Computed values

hydrogen interstitial (H_i) in amorphous In-W oxide with In:W = 14:1, 156-atom cell, configuration 3 | r2SCAN meta-GGA (remark: a learned potential made the glass; the activation energy is too high, to judge by measurements on In-Ga-Zn oxides) | long-range migration barrier from the lowest-energy site, charge state +1: 1.32 eV
hydrogen interstitial (H_i) in amorphous In-Si oxide with In:Si = 14:1, 152-atom cell, configuration 1 | DD-PBE0 (remark: a learned potential made the glass; the activation energy is too high, to judge by measurements on In-Ga-Zn oxides) | long-range migration barrier from the lowest-energy site, charge state +1: 1.28 eV